Formula & Space group & Functional & Shortest Hf nearest-neighbour distance [angstrom] & d$_{max}$ from Hf to its first coordination shell [angstrom] \\
\hline
Hf3 N4 O6 Zr3 & Cm, No. 8 & r2SCAN meta-GGA & 2.056 & 2.307 \\
Hf1 S1 Se1 & P2$_{1}$/m, No. 11 & PBE+D3(BJ) & 2.530 & 2.674 \\
Hf2N2O & Cm & DFT (PBEsol) & 2.031 & 2.662 \\